Simulation summary

Compound & System & Theory & Remark & Result \\
\hline
amorphous InGaZnO4 & Ga atom (bonded to 4 O at 1.82 to 1.87 Å), defect-free, quenched sample 2 & LAK on r²SCAN geometries & such values missed their lab check; a learned potential made the glass & ⁷¹Ga NMR quadrupolar coupling parameter C_Q 25.8 MHz \\
amorphous SiO2 with 1.4 free OH per nm² & etch step (*O)3Si(OH) + HF(g) → (*O)2SiF(OH) + *OH (HF breaking the Si-O back bond), at the Si that starts bonded to O at 1.62, O at 1.64, O at 1.64 and O at 1.66 Å, whose 1.64 Å bond breaks, 1.45 nm² cell & RPBE//r²SCAN+rVV10 & not checked against measurements; one patch of a glass that a learned potential made; one site of one small amorphous model; the surface is metastable, as it has a lower form & product energy relative to the separated reactants 0.30 eV; ΔE$_{rxn}$ (separated reactants → product, best site found) -1.68 eV \\